Zn-on-Hf substitutional defect near the amorphous HfO2/amorphous InGa3Zn2O8 heterointerface, within a-HfO2, 2.5 Å beyond interface 2, first shell of 6 O by r²SCAN (remark: one site in one model; a metastable level in HSE06; the glass itself may hold the carrier; not converged with the cell's size; the same calculation in HSE06 missed its lab check) => (-1/-2) charge transition level above the VBM of amorphous InGa3Zn2O8 0.41 eV